{"formula": "bare Si(100), with buckled dimers (p(2×2))", "case": "surface Si atom (bonded to 2 Si, and to P of the adsorbate; 0.4 Å below the adsorbate-free surface's top heavy atom) beside reacted PCl3 (split into P (on Si) and 3 × Cl (on Si)), coverage 0.85 per nm²", "xc": "r²SCAN ΔSCF on r²SCAN+rVV10 geometries", "remark": "its lab check passed, but had no case like this; other products may be lower", "Si 2p3/2 core-electron binding energy (CEBE) from the adsorbate-free substrate's vacuum level on a scale anchored to one measured line [eV]": 104.45, "Si 2p3/2 chemical shift referenced to the substrate's own Si 2p3/2 line [eV]": 0.21, "initial-state part of BE(Si 2p3/2) − BE(substrate Si 2p3/2) [eV]": 0.43, "ΔBE_final(Si 2p3/2) vs. substrate peak [eV]": -0.22}
{"formula": "the gas-phase reaction Zr(CF3)Cl3 → ZrCl3 + CF3", "xc": "ωB97M(2)//PBE0-D3(BJ)", "remark": "not checked against measurements", "bond dissociation enthalpy at 298 K [kJ/mol]": 267.7}